Simulation summary

According to r2SCAN+rVV10 with HSE06 band edges, R-3c Fe2O3(01-12) on Fm-3m HfO2(110) has a VBO (film − the substrate) of 0.557 eV and a CBO (film − the substrate) of -1.43 eV. At the r2SCAN+rVV10 level, Fm-3m Al(100) on P42/nmc HgI2(001), fit 2 (remark: this method failed a lab check: work of separation) shows a work of separation of 0.287 J/m^2. At the r2SCAN+rVV10 level, P4/mmm CoPt(001) on F-43m SiGe(110) (remark: this method failed a lab check: work of separation) shows a work of separation of 3.74 J/m^2. According to r2SCAN+rVV10, a cubic Mg2Sn(111)/cubic InP(111)B junction, fit 2 has a work of separation of 1.18 J/m^2, a shortest interfacial contact distance of 2.53 Å and an interfacial dipole of -1.15 eV. At the r2SCAN+rVV10 level, a SiO2(101) (I-42d)/orthorhombic As2O5(110) junction shows a shortest interfacial contact distance of 1.67 Å. According to HSE06 + spin-orbit coupling, the GaSb–AlSb0.75As0.25 heterointerface on a (001) AlSb0.75As0.25 substrate has a CBO (second layer − the first layer) of 0.187 eV, a VBO (first layer − the second layer) of 0.636 eV, a calculated bandgap of the first layer of 0.650 eV and a calculated bandgap of the second layer of 1.47 eV. At the r2SCAN+rVV10 with HSE06 band edges level, 1L-GeS/1L-MgPSe3 shows a CBO (top layer − the bottom layer) of 0.457 eV. At the r2SCAN+rVV10 level, a trigonal TiSe2(0001)/anti-Ruddlesden-Popper Na4OI2(001) junction shows a shortest interfacial contact distance of 3.54 Å and an interfacial dipole of 0.882 eV. At the r2SCAN+rVV10 level, an orthorhombic Sb2Se3(100)/tetragonal ZnSnAs2(110) junction shows a work of separation of 0.498 J/m^2, a shortest interfacial contact distance of 2.42 Å and an interfacial dipole of -0.314 eV. According to r2SCAN+rVV10, a cubic ScAs(100)/cubic HgF2(100) junction has a shortest interfacial contact distance of 1.89 Å and an interfacial dipole of -2.86 eV. At the r2SCAN+rVV10 with HSE06 band edges level, Fe(110) on MgO(001) (rock salt structure) shows an n-type barrier height of 3.23 eV. When Fe on MgO is measured, the Schottky barrier for electrons is 3.83 eV (from measured valence offset and MgO gap 7.83 eV, XPS core-level). According to r2SCAN+rVV10, a trigonal CaCd2As2(0001)/cubic MgSe(100) junction has a work of separation of 0.608 J/m^2, a shortest interfacial contact distance of 2.79 Å and an interfacial dipole of 0.182 eV.